CoRhAs₂P₂ (Pc) | HSE06 hybrid DFT | optical transition energy (median) 3.927 eV | formation energy referenced to the P21/c phases of RhAsP and CoAsP 21.98 meV/atom